Calculated properties

With r2SCAN, we obtain for ScPtBe (Cmcm) a net magnetic moment μ of 0.0 Bohr magnetons per atom.
Calculations on Bi2GeSe4 (Cm) with r2SCAN+D4 yield a heat of formation of -0.4 eV atom⁻¹.